Al2PSb in P3m1, (11-20) surface, 12.3 Å film / PBEsol / mean nearest-neighbor separation: 2.426 Å / height difference between the highest and lowest nuclei in the film: 11.43 Å / shortest interatomic contact: 2.313 Å
zircon-type ScPO₄ / PBEsol / lattice parameter a: 6.585 Å / c-axis lattice parameter: 5.787 Å / ρ: 3.704 g/cm3 / mean nearest-neighbor separation: 1.646 Å / average distance from Sc to its 8 nearest neighbors: 2.201 Å; vs measured: a = 6.578, c = 5.79 Å (tetragonal), density 3.7 g/cm³ (tetragonal)
ZnGeO₃ in Ibam / r2SCAN (remark: doubtful: it includes the strain energy of another functional's geometry) / E_form: -1.7 eV/atom
PtGe₂(0 0 1) surface in Pnnm, thickness t = 7.3 Å / PBEsol (remark: doubtful) / density of states N(E) averaged over approximately EF ± 0.2 eV: 0.482 states/eV per atom
TaMo₂(0 0 1) surface in Cmcm, thickness t = 6.7 Å / PBEsol / mean nearest-neighbor separation: 2.685 Å / height difference between the highest and lowest nuclei in the film: 4.420 Å / shortest interatomic contact: 2.658 Å
MgLa₂TiO₆(0 1 0) surface in P2₁/c, thickness t = 8.4 Å / PBEsol / E_surf: 1.2 J/m²
MnFe₂Ni₃(0 0 1) surface in P2/m, thickness t = 6.1 Å / LDA / work function Φ: 4.9 eV
LiHg₃ in P6₃/mmc, point defect V(Li)⁰, Hg-rich limit, 24-atom supercell / PBEsol / defect formation energy: 0.2 eV